Simulation summary

At the r²SCAN+U level, strontium aluminum tungsten oxide (Sr2AlWO6) (I4/mmm) shows a bulk modulus K of 187 GPa.

At the r²SCAN level, Sc5Si2Te (I4/mcm) shows a bulk modulus K of 83 GPa.

According to r²SCAN, RbSO4F (P-1) has a bulk modulus K of 19 GPa.

At the r²SCAN level, titanium tin antimonide (Ti6Sn2Sb) (P-62m) shows a bulk modulus K of 118 GPa.

At the r²SCAN level, yttrium copper germanide (Y4CuGe8) (Pmm2) shows a bulk modulus K of 83 GPa.

According to r²SCAN, silver palladium fluoride (Ag3PdF7) (Cm) has a bulk modulus K of 51 GPa.

At the r²SCAN level, the Sc-Co-In compound Sc4Co2In5 (P2/m) shows a bulk modulus K of 76 GPa.

According to r²SCAN+U, magnesium iron oxide (Mg6FeO8) (Fm-3m) has a bulk modulus K of 153 GPa.